Within hybrid DFT (HSE06), substitutional S on the O site neighboring substitutional S on the O site in m-HfO2 (charge -1, spin 1/2, on the O site with 3 Hf at a mean 2.08 Å and the O site with 3 Hf at a mean 2.08 Å, about C1 symmetry, nucleus: Hf with 7 O at 2.04 to 2.20 Å, 4.02 Å from the atom with the most spin) (remark: hardly checked against measurements for such a metal; the orbital term is left out, and may be large; the isotropic part lacks core polarization) is found to have a hafnium-177 hyperfine interaction tensor eigenvalue closest to zero of 31.4 MHz, an intermediate-magnitude principal value of the ¹⁷⁷Hf hyperfine tensor of 33.4 MHz and a ¹⁷⁷Hf HFC principal value Aii (greatest in magnitude) of 34.4 MHz. the gas-phase reactant complex (RC) in which CH3CH(CH3)OH meets Co(acac)2 ahead of protolytic exchange to Co(CH3CH(CH3)O)(acac) + Hacac (quartet; Hacac: acetylacetone (enol), acac: acetylacetonate) was studied in ωB97X-D3(BJ), where its Co–O distance (bond broken in the reaction) equals 1.97 angstrom, its Co-O Mayer bond order (bond broken by the reaction) equals 0.79, its H–O distance (bond broken in the reaction) equals 0.97 angstrom, its H-O Mayer bond order (bond broken by the reaction) equals 0.93, its d(Co–O) for the bond formed by the reaction equals 2.14 angstrom and its bond order (Mayer) of the Co–O bond formed on going from reactants to products equals 0.30. Mg on Ga's site next to Si on Ga's site in zinc-blende GaP (F-43m) (charge 0, Cs symmetry, local vibrational mode: the 2nd highest of 4 found about its light atoms) was studied in DFT (r2SCAN), where its harmonic vibrational frequency shift on substituting ³⁰Si for the defect's ²⁸Si equals -8.2 1/cm. Within harmonic transition-state theory on optB88-vdW//rev-vdW-DF2, the reaction AlI3* → AlI2* + I* on Al/Rh-terminated RhAl(110) precovered with 5.9 Cl per nm² (1.01 nm² cell) (remark: the same calculation in rev-vdW-DF2 missed its lab check on clean surfaces' barriers; the saddle has no imaginary mode on a rigid slab; may be too fast, as any rise to the separated fragments isn't counted) is found to have a log₁₀ of the reaction probability per gas-surface collision at 300 °C, without blocking by the layer of 0.0. Within DFT (r2SCAN), an interface-adjacent O vacancy for o-HfO2(100) on a-Al2O3 (5.8 Å into the orthorhombic HfO2 from interface 2, at a site bonded to 3 Hf) (remark: one site in one model; shallow levels aren't counted) is found to have a preferred charge state with EF at the top of the valence band of orthorhombic HfO2 of 2 e and a preferred charge state with EF at the bottom of the conduction band of orthorhombic HfO2 of -2 e. Within rev-vdW-DF2, AlI3_ad on the NiAl(110) facet terminated by both Al and Ni and already bearing CH2CHCH2 at a surface density of 3.2 nm⁻² (0.94 nm² cell) (remark: this method missed its lab check on clean surfaces; the layer rearranges into a higher form than its reference, and a lower one may exist; it may split as it lands) is found to have a coverage-induced change in adsorption energy from the clean surface (positive if weaker) of 0.29 eV. planar-constrained layered-hexagonal Al0.67Sc0.33N:P (P on 4.17% of anion sites) (stress-free, one quasi-random Al32Sc16P2N46 cell) was studied in r2SCAN+rVV10 (remark: not checked against measurements), where its lattice parameter a equals 3.475 angstrom and its c-axis lattice constant equals 4.292 angstrom. A C atom (in C12H10Co2O6; bonded to O and Co; one of 3 alike) of reacted dicobalt hexacarbonyl tert-butylacetylene (rearranged) on bare AlN(10-10) (coverage 0.59 per nm²) was studied in r2SCAN on r2SCAN+rVV10 geometries (remark: other products may be lower), where its ground-state QTAIM charge of C equals 1.05 e and its difference between the highest and lowest initial-state C 1s shifts of like atoms equals 0.31 eV. Within DFT (r2SCAN), an O atom (bonded to 2 In and 2 Zn; 2.80 Å from the defect) at interstitial H (charge -1; as H on metal; nearest metals In at 1.9 Å, In at 1.9 Å, In at 3.2 Å, In at 3.2 Å and In at 3.5 Å) in amorphous oxide of In and Zn in the atomic ratio 5:1 (remark: not checked against measurements; a learned potential made the glass; usually not the lowest form at this charge; includes a lasting rearrangement of the glass; without the cell's charged background, about 0.2 eV higher per unit of positive charge; with the core hole its sign may differ) is found to have an initial-state O 1s binding energy relative to the average for oxygen in the defect-free film of -0.09 eV and a defect-induced initial-state shift in the O 1s binding energy of the same atom of 0.03 eV. The etch step *Ni + *Br → NiBr(g) (the Ni is an adatom, and takes Br from the terrace) on Ni(111) with 1.2 Br per nm² on its terrace (0.83 nm² cell) was studied in rev-vdW-DF2//r2SCAN+rVV10 (remark: not checked against measurements), where its reaction energy with the products still adsorbed equals -0.06 eV. A C atom (bonded to 4 Si at 1.88 to 1.91 Å; 2.8 Å from the defect's centre; 1.3 Å into the 4H-SiC from the interface at the Si face (0001) of 4H-SiC) at interstitial H (charge 0; spin moment 1 μB; 1.5 Å into the amorphous SiO2 from the interface at the Si face (0001) of 4H-SiC) in a stack of 4H-SiC substrate with its polar faces covered by nitrided SiO2 was studied in PBEsol ΔSCF on HSE06 geometries (remark: atoms' shifts narrowly missed their lab check; one small model of the interface; the mean of any spin-split line; includes a wider rearrangement of the stack; atoms move off their sites), where its C 1s binding energy shift with respect to the average in the interior of defect-free 4H-SiC equals 0.15 eV. La/Nb co-substituted Pca2₁ ZrO2 (La on 6.25% of cation sites, Nb on 6.25% of cation sites) ((001) film at -2% biaxial strain, one quasi-random Zr28La2Nb2O64 cell, uniform polarization reversal through the tetragonal structure) was studied in DFT-LDA (remark: the same calculation in r2SCAN+rVV10 missed its lab check; real films switch at far lower fields), where its intrinsic coercive field from max. dE/dP along the path, forward switching equals 7.3 MV/cm and its backward-switching intrinsic Ec, from the steepest gradient of the energy–polarization path equals 8.1 MV/cm. He hopping between interstitial positions in CoSi (cobalt silicide) (P213, cubic) (at the highest saddle for diffusion in three dimensions, He next to 1 Co and 1 Si) was studied in DFT (r2SCAN), where its energy ħω of the lower of the two He modes transverse to the diffusion path (frozen lattice) equals 79 meV and its ħω of He (stiffer of two modes perpendicular to the path, fixed host) equals 100 meV. An O atom (bonded to 1 Ga and 2 Zn; to 1 Ga and 3 Zn without the defect; 3.89 Å from the defect) at an O vacancy (charge 0; the missing O was bonded to 4 Zn; nearest metals Zn at 1.7 Å, Zn at 1.8 Å, Zn at 2.0 Å, Zn at 3.1 Å and Zn at 3.3 Å) in amorphous oxide of Ga and Zn in the atomic ratio 1:2 was studied in DFT (r2SCAN) (remark: such values missed their lab check; a learned potential made the glass), where its ¹⁷O NMR quadrupolar coupling parameter C_Q equals 4.38 MHz and its quadrupolar asymmetry parameter ηQ equals 0.35. Within r2SCAN+rVV10, tetragonal SrTiO3(001) with a TiO2 top layer, originally bare, after O-to-Cl substitution of 5.0 O per nm² at 2 Cl per replaced O (1.21 nm² cell) (remark: a rebuilt layer, which a real surface needn't reach; from a provisional projection) is found to have a mean pre-modification ICOHP of the unbroken back bonds to O for a lifted surface Sr atom that binds 5 added Cl of -0.65 eV and an average ICOHP of the intact Sr–O back bonds after modification for a lifted surface Sr atom bonded to 5 added Cl of -0.68 eV. Within r2SCAN+rVV10 on rev-vdW-DF2 geometries, an ordered monolayer of the thiol C4H10S (R-SH → RS* + ½ H2, R = butyl) on uncovered β-Mo2N (001) surface (3.69 molecules per nm², 2 per cell) (remark: not checked against measurements; r2SCAN+rVV10's magnetism here may be an artefact; the uncoated surface has a lower, rebuilt form) is found to have a SAM formation energy per molecule vs the unfunctionalized surface and gas-phase precursor (negative if exothermic) of -2.56 eV.